hydroxylated α-Al₂O₃(0001) surface with 15.3 bridging OH groups per nm², ordered monolayer of the silanetriol C2H8O3Si (O-H* + R-Si(OH)3 → O-Si(OH)2R* + H2O, R = ethyl), 3.41 molecules per nm², 2 per cell
functional: rev-vdW-DF2
remark: this kind of calculation missed its lab check; the silanes aren't cross-linked
SAM thickness (uncoated surface's top atom to molecules' top atom, H atoms excluded): 4.3 angstrom

clean Cu(100), ordered monolayer of the carboxylic acid C13H26O2 (R-COOH → RCOO* + ½ H2, R = dodecyl), 5.26 molecules per nm², 2 per cell
functional: rev-vdW-DF2
remark: this kind of calculation missed its lab check
SAM thickness (uncoated surface's top atom to molecules' top atom, H atoms excluded): 15.9 angstrom

bare Ru(0001), ordered monolayer of the thiol C12H23F3S (R-SH → RS* + ½ H2, R = 12,12,12-trifluorododecyl), 3.97 molecules per nm², 1 per cell
functional: rev-vdW-DF2
remark: this kind of calculation missed its lab check
SAM thickness (uncoated surface's top atom to molecules' top atom, H atoms excluded): 13.9 angstrom

adsorbate-free monoclinic HfO₂(001) surface, ordered monolayer of the thiol C11H24S (R-SH → RS* + H*, R = undecyl, H* on a surface anion), 3.79 molecules per nm², 1 per cell
functional: rev-vdW-DF2
remark: this kind of calculation missed its lab check
SAM thickness (uncoated surface's top atom to molecules' top atom, H atoms excluded): 10.2 angstrom

clean W(110), ordered monolayer of the carboxylic acid C12H24O2 (R-COOH → RCOO* + ½ H2, R = undecyl), 3.54 molecules per nm², 1 per cell
functional: rev-vdW-DF2
remark: this kind of calculation missed its lab check; a carboxylate has bent over, and binds through its carbon too
SAM thickness (uncoated surface's top atom to molecules' top atom, H atoms excluded): 10.9 angstrom